Simulation summary

With RPBE, we obtain for MgCuGa2 (space group Cmcm) (slab: large) (remark: +4.15 eV on another face) a RPBE adsorption energy of C relative to that of CO of 3.34 eV.